Simulation summary

Formula	Space group	Case	Theory	Remark	Result
Ba2SbTe5	I4mm, no. 107	-	r²SCAN	-	density of states within about 0.4 eV of the Fermi level 0.230 states/eV per atom
Zr5S8	R-3m, no. 166	neutral Zr vacancy (V_Zr) (site 2 of 3), 26-atom cell	r²SCAN	-	density of states within about 0.4 eV of the Fermi level 0.250 states/eV per atom
Ni2PdFeN	P4/mmm, no. 123	Al incorporated on the Fe sublattice (Al_Fe), 1 in 6	r²SCAN	-	density of states within about 0.4 eV of the Fermi level 0.688 states/eV per atom; spin polarisation near the Fermi level -54.56 %; net spin moment of the cell 21.37 μB; largest spin moment on one atom 3.004 μB
Sn2Sc6S	P-3m1, no. 164	-	HSE	-	density of states within about 0.4 eV of the Fermi level 0.706 states/eV per atom
δ-SnAu	-	Li incorporated on the Au sublattice (Li_Au), 1 in 16	DFT-LDA	doubtful	density of states within about 0.4 eV of the Fermi level 0.331 states/eV per atom
Ca2Fe2Ge2N	C2/m	O substituting for N, 1 in 4	BEEF-vdW	-	density of states within about 0.4 eV of the Fermi level 0.774 states/eV per atom; spin polarisation near the Fermi level -21.06 %; net spin moment of the cell 13 μB; largest spin moment on one atom 2.260 μB
In2Au2Co	P3m1, no. 156	Ga incorporated on the Au sublattice (Ga_Au) (11-fold site), 1 in 12	GGA-PBEsol	-	density of states within about 0.4 eV of the Fermi level 0.737 states/eV per atom; largest spin moment on one atom 1.049 μB
GaSc3CN	P-3m1, no. 164	Zn incorporated on the Ga sublattice (Zn_Ga), 1 in 6	r²SCAN	-	density of states within about 0.4 eV of the Fermi level 0.532 states/eV per atom